Computed values

Calculations on interstitial N next to interstitial N in wurtzite AlN (space group P63mc) (charge +1, spin 1/2, about C1 symmetry, nucleus: N with 2 N at 1.34 to 1.39 Å and 1 Al at 1.78 Å, part of the defect, 1.34 Å from the atom with the most spin) with PBEsol on HSE06 geometries yield an isotropic ¹⁴N hyperfine coupling a of 12.0 MHz, an axial ¹⁴N hyperfine coupling b (A∥ = a + 2b) of 17.4 MHz, a quadrupole coupling eQVzz/h of ¹⁴N of 4.52 MHz and a net spin on the atom (in its Voronoi cell) of 0.296 electrons.